According to r2SCAN+rVV10 shifted to the HSE06 gap, C18H10Cd2N4O12 in C2/m, #12 has a calculated onset above band gap of 0.00 eV, an onset of direct absorption at 10 per μm of 2.62 eV, a direct absorption at 589 nm of 0.00 per μm and an efficiency of an ideal solar cell 0.5 μm thick by direct absorption of 11.0 %. At the r2SCAN shifted to the HSE06 gap level, GaAlAsP in R3m, #160 shows a calculated onset above band gap of 0.17 eV, an onset of direct absorption at 10 per μm of 3.22 eV, a direct absorption at 589 nm of 0.14 per μm and an efficiency of an ideal solar cell 0.5 μm thick by direct absorption of 15.1 %.